Calculated properties

Compound & Space group & Case & Theory & Remark & Result \\
\hline
Hf₂ZrCN₂ & P3m1 & B_C, site fraction 1/4 & GGA-PBE & - & near-Fermi-level density of states (DOS, window half-width ≈ 0.4 eV) 0.260 states/eV per atom \\
HfSnTe₄ & Imma & - & r²SCAN & - & near-Fermi-level density of states (DOS, window half-width ≈ 0.4 eV) 0.447 states/eV per atom \\
Pt₂CuAl & Pmmm & +1% (100) epitaxial strain, {110} in tetragonal indexing & GGA-PBE & - & near-Fermi-level density of states (DOS, window half-width ≈ 0.4 eV) 0.230 states/eV per atom \\
SrMnCoAs₂ & I4̄m2 & - & GGA-PBEsol & - & near-Fermi-level density of states (DOS, window half-width ≈ 0.4 eV) 0.736 states/eV per atom; spin polarization around the Fermi energy -23.38 %; maximum site-projected spin moment 1.335 μ_B \\
B₄N₃As & Pmm2 & Ge_B (next to 4 N), 12.5% Ge doping & LDA & - & near-Fermi-level density of states (DOS, window half-width ≈ 0.4 eV) 0.138 states/eV per atom \\
WMoN₂ & P3m1 & neutral V_N (next to 1 Mo and 3 W), supercell size: 36 atoms & GGA-PBE & - & near-Fermi-level density of states (DOS, window half-width ≈ 0.4 eV) 0.665 states/eV per atom \\
Ni₃Fe & P4/mmm & Ga_Fe, doped with 25% gallium and biaxially strained by +2.4% in the (001) plane & r²SCAN & - & near-Fermi-level density of states (DOS, window half-width ≈ 0.4 eV) 0.585 states/eV per atom; spin polarization around the Fermi energy -47.53 %; total magnetization of the cell 16.75 μ_B; maximum site-projected spin moment 3.149 μ_B \\
TaWTe₄ & P6̄m2 & neutral V_Te (next to 3 W), supercell size: 24 atoms & r2SCAN+rVV10 & doubtful & near-Fermi-level density of states (DOS, window half-width ≈ 0.4 eV) 0.469 states/eV per atom \\
Ni₃Tl₂S₂ & R3̄m & Cl_S, 25% Cl doping & GGA-PBEsol & doubtful: the average over energy may be far from the value at the Fermi level itself, and can even change the other way & near-Fermi-level density of states (DOS, window half-width ≈ 0.4 eV) 0.592 states/eV per atom \\
beta-Ti₃Au & - & neutral Ti_Au, supercell size: 32 atoms & GGA-PBEsol & - & near-Fermi-level density of states (DOS, window half-width ≈ 0.4 eV) 1.213 states/eV per atom \\
ZrGeSb & P4/nmm & neutral V_Zr, supercell size: 24 atoms & PW91 & - & near-Fermi-level density of states (DOS, window half-width ≈ 0.4 eV) 0.455 states/eV per atom \\
Sc₂PCl₃ & P4/mmm & S_Cl (4-fold site), 16.7% S doping & GGA-PBE & doubtful & near-Fermi-level density of states (DOS, window half-width ≈ 0.4 eV) 0.320 states/eV per atom \\
AuBe5-type ZrNi₅ & - & Mo_Zr, site fraction 1/4 & GGA-PBE & - & near-Fermi-level density of states (DOS, window half-width ≈ 0.4 eV) 1.083 states/eV per atom; maximum site-projected spin moment 0.001 μ_B \\
NbWS₄ & P6̄m2 & Sc_Nb, site fraction 1/4 & r²SCAN & doubtful: the average over energy may be far from the value at the Fermi level itself, and can even change the other way & near-Fermi-level density of states (DOS, window half-width ≈ 0.4 eV) 0.231 states/eV per atom \\
rock-salt HfN & Fm-3m & neutral N interstitial, 32-atom cell & GGA-PBE & - & near-Fermi-level density of states (DOS, window half-width ≈ 0.4 eV) 0.272 states/eV per atom \\
NbW₃Te₈ & Pm & Sn_Nb, site fraction 1/4 & PBE+D3(BJ) & - & near-Fermi-level density of states (DOS, window half-width ≈ 0.4 eV) 0.374 states/eV per atom \\